DFT results

With optB88-vdW//rev-vdW-DF2, we obtain for the reaction MoCp(CO)2(NO)* → MoCp(CO)2* + NO* on Mo(110) precovered with 4.6 NH per nm² (surface cell area 1.75 nm²) (remark: the same calculation in rev-vdW-DF2 missed its lab check on clean surfaces' barriers; an adsorbed state may be short-lived; the saddle has no imaginary mode on a rigid slab; a lower path, on which other bonds change too, may exist) an activation energy from the adsorbed reactant of 0.79 eV. With RPBE//rev-vdW-DF2, we obtain for the reaction Rh(acac)3* → Rh(acac)2* + acac* on Rh(111) precovered with 1.3 acac per nm² (1.57 nm² cell, acac: acetylacetonate) (remark: DFT didn't follow the whole path; further bonds break past the saddle; the reactant is unbound in this method, so this means little) an activation energy from the adsorbed reactant of 1.45 eV.